Calculations on C8H9BrF3NO (space group P1) with HSE06 yield a computed minimum vertical gap between the valence and conduction bands of 5.35 eV and a computed fundamental gap including spin–orbit effects of 5.26 eV.